{"compound": "amorphous SiO₂ surface with an OH density of 4.1 nm⁻²", "system": "reaction O-[C3H9Si]* + Si2Cl6 → O-Si(SiCl3)Cl2* + [C3H9Si]Cl at a full inhibitor layer of (dimethylamino)trimethylsilane (bound by SiMe3(NMe2) + H* → SiC3H9* + C2H7N; 2.8 per nm²), less one molecule per cell,, 10 Pa gas pressure, 1.45 nm² cell", "method": "transition-state theory on optB88-vdW//r2SCAN+rVV10", "remark": "not checked against measurements; a higher saddle may lie on the way; one patch of a glass that a learned potential made; the slab has a lower form; with estimated vibrations", "log10 of the rate constant of the reaction from the adsorbed state in s⁻¹ (400 °C)": -6.1}